Computed values

At the BEEF-vdW level, a neutral native Y interstitial in Ir4YGe6 [I-42m] (supercell of 33 atoms) shows a density of states within about 0.4 eV of the Fermi level of 0.372 states/eV per atom.

According to WC, a neutral H interstitial in MgScRh4 [F-43m] (24-atom cell) has a density of states within about 0.4 eV of the Fermi level of 0.757 states/eV per atom.

At the r2SCAN level, Mn incorporated on the Ti sublattice (site 5 of 5) in Ti5HfC2N4 [Pmm2] (site fraction 1/20) (remark: doubtful) shows a density of states within about 0.4 eV of the Fermi level of 0.325 states/eV per atom, a net spin moment of the cell of 4.354 μB and a largest spin moment on one atom of 4.003 μB.

At the HSE06 level, Nb incorporated on the Cu sublattice in Cu2Ti4O [Fd-3m] (site fraction 1/8) shows a density of states within about 0.4 eV of the Fermi level of 0.359 states/eV per atom, a spin polarisation near the Fermi level of -2.27 %, a net spin moment of the cell of 7.334 μB and a largest spin moment on one atom of 0.566 μB.

According to HSE06, V substituting for Ti in TiCoAs [Pnma] (1 in 8) has a density of states within about 0.4 eV of the Fermi level of 0.326 states/eV per atom, a spin polarisation near the Fermi level of -14.62 %, a net spin moment of the cell of 3.603 μB and a largest spin moment on one atom of 1.343 μB.

At the r2SCAN level, Zn incorporated on the Mn sublattice (site 1 of 2) in Co4Mn3Si [I4/mmm] (site fraction 1/12) shows a density of states within about 0.4 eV of the Fermi level of 0.637 states/eV per atom, a spin polarisation near the Fermi level of 41.50 %, a net spin moment of the cell of 49.51 μB and a largest spin moment on one atom of 3.223 μB.

At the r2SCAN level, Nb incorporated on the Ti sublattice in AgNi2Ti2 [P4/mbm] (site fraction 1/12) shows a density of states within about 0.4 eV of the Fermi level of 0.767 states/eV per atom.

At the r2SCAN level, Nb incorporated on the Hf sublattice in FeRu2HfC [P2/m] (site fraction 1/6) shows a density of states within about 0.4 eV of the Fermi level of 0.434 states/eV per atom.

According to r2SCAN, Sb substituting for Pb (9-fold site) in Th5Pb4 [P63/mcm] (1 in 16) has a density of states within about 0.4 eV of the Fermi level of 0.748 states/eV per atom.

According to HSE06, a neutral Cu-on-Ti antisite (next to 5 Al, 7 Cu and 4 Ti) in TiCuAl [Amm2] (36-atom cell) has a density of states within about 0.4 eV of the Fermi level of 0.372 states/eV per atom, a spin polarisation near the Fermi level of -0.22 %, a net spin moment of the cell of 14.71 μB and a largest spin moment on one atom of 1.268 μB.

At the HSE06 level, Zn incorporated on the Cu sublattice in CuZrSc4 [P4/mmm] (site fraction 1/4) shows a density of states within about 0.4 eV of the Fermi level of 0.828 states/eV per atom.

At the r2SCAN level, neutral Pt on the Al site in Al3CuNiPt3 [R3] (supercell of 32 atoms) shows a density of states within about 0.4 eV of the Fermi level of 0.388 states/eV per atom.